Computed values

[r2SCAN+rVV10] barium titanium selenide (BaTi4Se8) [R-3m, rhombohedral]: magnetic moment per atom = 0.15 μ_B/atom
[r²SCAN] AgHgAsS3 [Cc]: E(VB) − E(VB−1) = 0.11 eV